Computed values

compound; space group; case; theory; remark; result; experiment
In3GaTeSe3; P3m1; -1.2% biaxial strain in the (0001) plane; PET-OMat-S+D3(BJ) (machine-learned potential); -; volume 28.9 Å³ per atom; -
WN2; Fd-3m; +4.5% uniaxial strain along [001], other dimensions held; DFT-PBE; doubtful; static dielectric constant 45.8; -
monoclinic In₂GeSiO₇; Pm; -; DFT-PBE; -; volume 12.8 Å³ per atom; -
cubic Ni₂AlO₄; Fd3̄m; -; hybrid DFT (HSE06); -; magnetization M 0.43 μB per atom; -
CuTe₂Cl; -; ultrathin sheet; LAK; -; ionisation energy 5.10 eV; -
tetragonal TaWCo₆; P4/mmm; -; DFT-PBE; -; "density of states within about 0.2 eV of the Fermi energy 0.908 states/eV per atom; spin polarisation of the electronic states near the Fermi level 10.69 %; largest atomic spin magnetic moment 0.232 μ_B"; -
zinc-blende gallium mononitride; F4̄3m; biaxial ε∥ = +2%, (110) plane; GW (G0W0 from PBEsol); -; calculated smallest direct gap 2.508 eV; unstrained GaN (zincblende, F-43m): band gap 3.3 eV (0 K, direct)
MnHfO3; R-3; -; DFT-PBEsol; -; magnetization M 0.00 μB per atom; -
cubic AlGa₃P₄; P4̄3m; -; PET-OMat-S (machine-learned potential); without LO-TO splitting; maximum zone-center phonon frequency (no LO-TO splitting) 418 1/cm; -
monoclinic Bi₃SbTe₆; Cm; -; PBE+D3(BJ); -; "shortest Bi nearest-neighbour distance 3.055 angstrom; first-shell Bi bond distance (max.) 3.241 angstrom"; -
cubic strontium difluoride; Fm3̄m; (110)-plane biaxial strain: +2%, cell clamped out of plane; PET-OMat-S (machine-learned potential); -; "strain-induced change in total energy 6.135 meV/atom; mean in-plane normal stress in the tension-positive convention 2.788 GPa"; -
orthorhombic In₂GaNAs₂; Imm2; -; DFT-PBE; -; ΔHf -0.03 eV per atom; -